First-principles data

| Crystal | Space group | Functional | Theoretical E_g^dir (G0W0+SOC) [eV] | Theoretical energy difference between the lowest direct and fundamental quasiparticle gaps (G₀W₀ including spin–orbit coupling) [eV] |
|---|---|---|---|---|
| Mg3Nb2O8 | I4_1/a | G0W0 from r²SCAN (with r²SCAN's spin-orbit coupling added) | 5.95 | 0.04 |
| BaMg2S3 | Immm | G0W0 from r²SCAN (with r²SCAN's spin-orbit coupling added) | 4.09 | 0.34 |